We ran r2SCAN on Ru2TaZr (P4/mmm) and found that its interband ε_2 at 3 eV is 24 and its interband ε_2 at 5 eV is 15.